Calculated properties

## glassy ZrSiO4, reaction Zr-O + NH3 → Zr-NH2 + H-O of one molecule with one Zr-O bond, at one 1.98 Å bond picked for a low transition state, with the attacked Zr bonded to 6 O, and the leaving O to 2 Zr at an angle of 103° to the bond
PBE0-D3(BJ) on r2SCAN+rVV10 geometries results
remark: a learned potential made the glass; the attacked bond doesn't fully break
computed zone-center band gap of the transition-state supercell: 5.13 eV
computed product-state energy gap of the cell at the Gamma point: 4.96 eV

## PtAl2 (Fm-3m), In on Pt's site
r²SCAN results
remark: not checked against measurements
dissolution energy of In with elemental bulk In and Pt as reference states: 3.23 eV

## α-cristobalite SiO2 (101) with a trimethylsiloxy grafting density of 2.4 nm⁻² and a surface OH density of 2.4 nm⁻², Cl atom (bonded to Si; accepting an H bond from O; one of 2 alike) of intact adsorbed SiCl2, coverage 0.61 per nm²
PBEsol ΔSCF on r2SCAN+rVV10 geometries results
remark: its lab check passed, but had no case like this; one of several forms of this termination; at best metastable, as a reacted form is lower
binding energy Eb of the chlorine 2p3/2 level with respect to the vacuum level of the surface without adsorbates (calibrated to one measured line): 203.84 eV

## Ti-for-Si substitution at the (101) twin boundary of MnP-structure NiSi, 1.98 solute atoms per nm²
r²SCAN results
remark: a lower structure may exist
d_min(Ti-Ni): 2.41 Å
d_min(Ti-Si): 2.78 Å
Q_Bader of solute Ti: 1.48 e
solute-induced expansion normal to the boundary (relative to the clean boundary): 0.06 Å